According to BEEF-vdW on rev-vdW-DF2 geometries, an ordered monolayer of the thiol C4H10S (R-SH → RS* + ½ H2, R = butyl) on bare TiN(100) (3.2 molecules per nm², 2 per cell) (remark: this kind of calculation missed its lab check; such changes were mostly too negative) has a work function shift relative to the uncoated surface of 0.89 eV. According to rev-vdW-DF2, an ordered monolayer of the thiol C8H18S (R-SH → RS* + H*, R = octyl, H* on a surface anion) on bare rutile TiO2(110) (molecules packed at 2.61 per nm², 1 to a cell) (remark: this kind of calculation missed its lab check; sensitive to the slab's thickness; such changes were mostly too negative) has a work function change upon coating (vacuum level shift, no band bending) of -0.74 eV. At the BEEF-vdW on rev-vdW-DF2 geometries level, an ordered monolayer of the aminosilane C8H21NSi (O-H* + R-SiMe2(NMe2) → O-SiMe2R* + HNMe2, R = butyl) on (0001) plane of low quartz (α-SiO₂) with a silanol number of 9.7 OH/nm² (all geminal) (molecules packed at 1.95 per nm², 2 to a cell) (remark: this kind of calculation missed its lab check; such changes were mostly too negative) shows a work function change upon coating (vacuum level shift, no band bending) of -0.85 eV. According to rev-vdW-DF2, an ordered monolayer of the thiol C12H26S (R-SH → RS* + ½ H2, R = dodecyl) on clean Ta(110) (molecules packed at 5.21 per nm², 2 to a cell) (remark: this kind of calculation missed its lab check; such changes were mostly too negative) has a work function shift relative to the uncoated surface of -2.39 eV. At the r²SCAN+rVV10 on rev-vdW-DF2 geometries level, an ordered monolayer of the phosphonic acid C12H27O3P (R-PO(OH)2 → RPO3H* + ½ H2, R = dodecyl) on clean W(110) (molecules packed at 4.04 per nm², 2 to a cell) (remark: this kind of calculation missed its lab check; such changes were mostly too negative) shows a work function shift relative to the uncoated surface of -2.99 eV. At the r²SCAN+rVV10 on rev-vdW-DF2 geometries level, an ordered monolayer of the thiol C18H38S (R-SH → RS* + ½ H2, R = octadecyl) on clean Rh(111) (molecules packed at 4.02 per nm², 1 to a cell) (remark: this kind of calculation missed its lab check; such changes were mostly too negative) shows a work function shift relative to the uncoated surface of -1.56 eV. According to BEEF-vdW on rev-vdW-DF2 geometries, an ordered monolayer of the carboxylic acid C11H5F17O2 (R-COOH → RCOO* + ½ H2, R = 1H,1H,2H,2H-perfluorodecyl) on clean Cu(111) (molecules packed at 2.6 per nm², 1 to a cell) (remark: this kind of calculation missed its lab check; such changes were mostly too negative) has a work function shift relative to the uncoated surface of 0.01 eV. According to rev-vdW-DF2, an ordered monolayer of the thiol C8H18S (R-SH → RS* + H*, R = octyl, H* on a surface anion) on clean α-Al₂O₃(0001) surface (molecules packed at 5.11 per nm², 1 to a cell) (remark: this kind of calculation missed its lab check; such changes were mostly too negative) has a work function change upon coating (vacuum level shift, no band bending) of 0.70 eV.